a pair of neutral Sr and Xe atoms in vacuum (lowest state found, a positive value means Xe is the positive end of the dipole) was studied in scalar-relativistic r²SCAN, where its permanent dipole moment (PDM) at R = 0.35 Å equals -0.71 D, its permanent dipole moment (PDM) at R = 0.4 Å equals -1.20 D, its permanent dipole moment (PDM) at R = 0.45 Å equals -0.12 D, its permanent dipole moment (PDM) at R = 0.5 Å equals -2.37 D, its permanent dipole moment (PDM) at R = 0.6 Å equals -2.31 D and its permanent dipole moment (PDM) at R = 0.7 Å equals -1.85 D. Within HSE06 on r²SCAN geometries, the 24 Zn atoms in amorphous InGaZnO4 (cooled at 3 K/ps) (defect-free, quenched sample 4) (remark: such values missed their lab check; a learned potential made the glass) is found to have a mean absolute ⁶⁷Zn quadrupolar coupling constant C_Q over all sites of 22.7 MHz and an average magnitude of C_Q(⁶⁷Zn) for the 22 Zn atoms bonded to 4 O of 23.2 MHz. Within r²SCAN-D4//ωB97X-D3(BJ), the oxo-transfer reaction MoO2F2 + CO → MoOF2 + CO2 in the gas phase (remark: the same calculation in ωB97M-V missed its lab check on activation energies) is found to have a transition-state enthalpy relative to the separated reactants at 298 K for the triplet pathway of 278.5 kJ/mol. The band of the torsion of OH bonded to Ta (mixed with the Ta-O stretch of OH bonded to Ta; one mode per cell) on Ta2O5 (amorphous, surface OH: 4.7 nm⁻²) (lateral cell size 1.3 nm²) was studied in rev-vdW-DF2 (remark: such values missed their lab check in r2SCAN+rVV10; one small patch, and a learned potential made the glass), where its harmonic vibrational frequency equals 671 1/cm. Within r²SCAN on r²SCAN+rVV10 geometries, the reaction Si-OH + NH3 → Si-NH2 + H2O of one molecule with one Si-OH bond in amorphous SiO2 with one OH group to six Si (modelled as Si36O75H6) (mean over 3 typical bonds) (remark: the same calculation in r2SCAN+rVV10 missed its lab check on reaction energies; the glass is a bond-switching model) is found to have an E_products − E_reactants (free molecule and empty glass as reactants, byproduct removed to the gas phase) of 0.53 eV. Within CCSD(T)//ωB97X-D3(BJ), the gas-phase dissociative ionization e⁻ + NMe3 → CH2NMe2 + H⁺ + 2 e⁻ (parent molecule: trimethylamine) is found to have a thermochemical threshold at 0 K of 17.52 eV. the aqueous conversion of [Ce(H3SiO4)(OH)(H2O)6]⁺ (square antiprismatic, doublet, ligand bound by 1 O, protonated at O ×3) to [Ce(H3SiO4)(OH)(H2O)5]⁺ (capped trigonal prismatic, doublet, ligand bound by 1 O, protonated at O ×3) (balanced by liquid water; ligand, in any protonation state: silicate) was studied in LC-ωPBE-D3(BJ)/SMD//B3LYP-D4 with no outer waters (remark: not checked against measurements), where its standard Gibbs energy difference (products − reactants) at 25 °C equals 4.4 kJ/mol. Al2Ca (space group Fd-3m) (0.2 at% Al above stoichiometry) was studied in r²SCAN + dilute-defect thermodynamics (remark: this method missed its lab check on diffusion in compounds), where its effective activation energy for Al vacancy-mediated diffusion at 300 °C (formation + migration) equals 2.66 eV, its effective activation energy for Ca vacancy-mediated diffusion at 300 °C (formation + migration) equals 1.24 eV, its effective activation energy for diffusion via the Al antisite-vacancy pair at 300 °C (formation + migration) equals 1.61 eV, its effective activation energy for diffusion via the Ca antisite-vacancy pair at 300 °C (formation + migration) equals 5.96 eV, its effective Ea of diffusion by the divacancy mechanism at 300 °C, sum of formation and migration energies equals 2.94 eV and its effective activation energy for diffusion via the Al interstitial at 300 °C (formation + migration) equals 2.74 eV. Within r²SCAN+rVV10//rev-vdW-DF2, the Br(ads) layer on the Mo/Si-terminated (110) facet of tetragonal MoSi2 (simulation cell of 1.25 nm² in the surface plane) (remark: not checked against measurements) is found to have an average formation energy per adsorbed species at 0.8 per square nanometre, relative to Br2 in the gas phase of -2.18 eV, an average formation energy per adsorbed species at 3.2 per square nanometre, relative to Br2 in the gas phase of -2.07 eV, an average formation energy per adsorbed species at 5.6 per square nanometre, relative to Br2 in the gas phase of -2.01 eV, an average formation energy per adsorbed species at 6.4 per square nanometre, relative to Br2 in the gas phase of -1.91 eV and an average formation energy per adsorbed species at 7.2 per square nanometre, relative to Br2 in the gas phase of -1.81 eV. P42/nmc tetragonal ZrO2 containing 3.12% strontium and 6.25% tantalum on the metal sites (fully relaxed, single Zr29Ta2SrO64 SQS) was studied in r²SCAN+rVV10, where its average transverse effective charge Z*T of Ta equals 6.20 e, its average transverse effective charge Z*T of Zr equals 5.46 e, its average transverse effective charge Z*T of Sr equals 2.57 e and its average transverse effective charge Z*T of O equals -2.71 e. platinum at the coincidence interface joining Cu(111) to bcc Ta(110) (solute coverage 1 atom per 0.78 nm², 14:10 coincidence cell, 10.2° rotation, Ta strained 3.1% and -2.7%) was studied in PBEsol (remark: the same calculation in r2SCAN missed its lab check; an idealized interface, with no sites tried inside the Ta; the conductor would break within itself first), where its Rice-Wang change in work of separation per solute atom, solute on the Cu fracture surface (negative if embrittling) equals 0.60 eV. Within PBE0-D3(BJ)//ωB97X-D3(BJ), the gas-phase electron-impact dissociative ionization Ba(OH) + e⁻ → OH⁺ + Ba + 2e⁻ (remark: not checked against measurements) is found to have a thermochemical threshold at 0 K of 17.49 eV. Within r²SCAN+rVV10, the surface of amorphous Al2O3, initially clean, with HCl adsorbed at an areal density of 14.4 nm⁻² (lateral cell area of 1.11 nm²) (remark: a rebuilt layer, which a real surface needn't reach; from a provisional projection; one patch of a glass that a learned potential made) is found to have a bond-averaged Cl-Al ICOHP for added Cl atoms with Al coordination number 1 of -6.33 eV and an average Cl–Al ICOBI of added Cl atoms coordinated to 1 Al of 0.74. Within CCSD(T)//PBE0-D3(BJ), the gas-phase reaction Hf(NMe2)4 + H2O → Hf(NMe2)3(OH) + HNMe2 (remark: not checked against measurements) is found to have an enthalpy of reaction at 298 K of -59.3 kJ/mol. Within r²SCAN ΔSCF on r²SCAN+rVV10 geometries, a Si atom (in C2H6NSi; bonded to N, and to 3 Ru of the surface) of reacted SiH3(NMe2) (split into C2H7NSi (on Ru) and 2 × H (on Ru)) on Ru(0001) with one hcp-bound O atom per four top-layer Ru atoms (2×2 periodicity) (adsorbate coverage of 0.99 per nm²) (remark: its lab check passed, but had no case like this; other products may be lower) is found to have a Si 2p3/2 binding energy (referenced to the Fermi level, calibrated to one measured line) of 99.78 eV. Nb2AlC MAX phase (space group P63/mmc) (r2SCAN-relaxed structure) was studied in PBEsol, where its ρ₀λ product along a (constant mean free path approximation) equals 9.97 ×10⁻¹⁶ Ω m², its ρ₀λ product along c (constant mean free path approximation) equals 38.9 ×10⁻¹⁶ Ω m² and its constant-mean-free-path ρλ (harmonic mean over the three principal axes) equals 13.3 ×10⁻¹⁶ Ω m².